dissociation of adsorbed SiI3CH3 into adsorbed SiI2CH3 and I on Mo(110) by harmonic transition-state theory on RPBE//rev-vdW-DF2 (remark: it probably has a faster way to split; no saddle, as the path falls straight to the products; a reactant or product has no intact minimum; further bonds break past the saddle) => log10 of the backward rate constant in s⁻¹ (300 °C, per site at unit coverages) -4.9
isolated Ni adatom on Cu(100) under 1.5% biaxial tensile strain by transition-state theory on RPBE with r2SCAN+rVV10's prefactor (remark: not checked against measurements; the prefactor is assumed, and may be tenfold off) => rate per path of exchange with a surface atom (25 °C) 6400 s⁻¹, rate per path of exchange with a surface atom (100 °C) 370000 s⁻¹, rate per path of exchange with a surface atom (250 °C) 3.7e+07 s⁻¹, rate per path of exchange with a surface atom (400 °C) 4.7e+08 s⁻¹
gas-phase dissociation S(NMe2)2⁻ (in loosely held pieces) → S(NMe2) + NMe2⁻ by ωB97M-V//ωB97X-D3(BJ) (remark: not checked against measurements; the ion is at best metastable) => dissociation energy at 0 K 1.15 eV
hydroxylated ZnO(10-10) surface of wurtzite with 3.0 terminal OH, 3.0 bridging OH and 3.0 H2O molecules per nm², surface O atom (bonded to 3 Zn, and to Zn of the adsorbate; 1.6 Å below the adsorbate-free surface's top heavy atom) beside the adsorbed product of the step O-H* + ZnEt2 → O-ZnEt* + C2H6, surface coverage 0.75 nm⁻² by r2SCAN ΔSCF on r2SCAN+rVV10 geometries (remark: its lab check passed, but had no case like this; the product may have lower forms) => core-level O 1s binding energy (from the vacuum level of the adsorbate-free surface, calibrated to one measured line) 535.19 eV, core-level O 1s binding-energy shift (relative to the substrate's own line) 0.23 eV, initial-state part of the O 1s shift (relative to the substrate's own line) 0.14 eV, final-state (screening) part of the O 1s shift (relative to the substrate's own line) 0.09 eV
oxidation of the Si-H bond of Si(OSiH3)(SiH3)2-H by ClO⁻ in aqueous solution, Si(OSiH3)(SiH3)2-H modelling native SiOx on Si, multistep oxidation in 1 M etchant with 3 extra explicit solvent waters by PBE0-D3(BJ)/SMD//B3LYP-D4 (remark: this method missed its lab check; no saddle was found, so a constrained structure stands in for it; in ωB97M-V/SMD it lies below a neighboring minimum, so is no barrier from that side) => Gibbs energy of the first transition state relative to the separated reactants (Si-O forms, 25 °C) 28.3 kJ/mol
SiI3 adsorbate on the Si termination of hexagonal MoSi2(10-11) by rev-vdW-DF2 (remark: this method missed its lab check; the surface itself rearranges; an adsorbate has partly split) => formation energy (against HI(g), SiH4(g) and H2(g)) -3.62 eV
amorphous HfO2 on amorphous In3GaZn2O8, O atom (bonded to 1 Ga at 1.85 Å and 2 Hf at 2.00 to 2.15 Å; 0.4 Å into the amorphous HfO2 from the interface) in a stack by PBEsol ΔSCF on HSE06 geometries (remark: atoms' shifts narrowly missed their lab check; one small model of the interface) => core-level O 1s binding-energy shift (relative to the mean line inside the amorphous HfO2) 0.61 eV, initial-state part of the O 1s shift (relative to the mean line inside the amorphous HfO2) 0.47 eV, final-state (screening) part of the O 1s shift (relative to the mean line inside the amorphous HfO2) 0.14 eV
gaseous RuI2(CO), name: carbonyldiiodoruthenium by G0W0@ωB97X-D3(BJ)//ωB97X-D3(BJ) (remark: not checked against measurements) => binding energy of occupied level 13 (counted from the highest, with levels of like energy grouped) 12.7 eV, binding energy of occupied level 14 (counted from the highest, with levels of like energy grouped) 16.7 eV, binding energy of occupied level 15 (counted from the highest, with levels of like energy grouped) 16.7 eV, binding energy of occupied level 16 (counted from the highest, with levels of like energy grouped) 19.7 eV, binding energy of occupied level 17 (counted from the highest, with levels of like energy grouped) 20.8 eV, binding energy of occupied level 18 (counted from the highest, with levels of like energy grouped) 21.1 eV